| compound | symmetry | case | theory | remark | result |
|---|---|---|---|---|---|
| displacement of H2O from [Cr(NH3)3(H2O)3]³⁺ by NH3 to form [Cr(NH3)4(H2O)2]³⁺ in aqueous solution | - | - | LC-ωPBE-D3(BJ)/SMD//B3LYP-D4 with no outer waters | the same calculation in ωB97M-V/SMD missed its lab check; the method's mean absolute error on like measurements is 8.8 log units | log10 of the binding constant at 25 °C 7.4 |
| InGaZnO4 (IGZO) | P2/m | interstitial gold atom (Au_i), with its cations ordered, in the lowest form on its migration path | DFT-PBEsol | depends on the cell's size; a rival form or path lies close; not checked against measurements | lowest principal value of the elastic dipole (positive if it expands the crystal) (charge +1, Fermi level at the valence band top) 19.1 eV; middle principal value of the elastic dipole (positive if it expands the crystal) (charge +1, Fermi level at the valence band top) 26.8 eV; highest principal value of the elastic dipole (positive if it expands the crystal) (charge +1, Fermi level at the valence band top) 33.6 eV |
| GaAs(110), with one OH on each top Ga and one H on each top As | - | etch step *Ga + *OH + HBr(g) → *Ga-Br + H2O(g) (HBr turning OH into H2O), 1.35 nm² cell | ωB97M-V//r2SCAN+rVV10 | not checked against measurements; a higher saddle may lie on the way; the saddle covers only a later part of the step; the saddle covers only part of the step; the surface is metastable, as it has a lower form | reverse barrier (from the adsorbed products) 0.53 eV |
| amorphous In2O3 | - | O atom (bonded to 4 In; 2.40 Å from the defect) at interstitial H (charge -1; as H on metal; nearest metals In at 1.9 Å, In at 1.9 Å, In at 2.7 Å, In at 2.7 Å and In at 3.4 Å) | DFT-r2SCAN | such values missed their lab check; a learned potential made the glass; usually not the lowest form at this charge; includes a lasting rearrangement of the glass | quadrupole coupling C_Q of ¹⁷O -1.46 MHz; field-gradient asymmetry η 0.75 |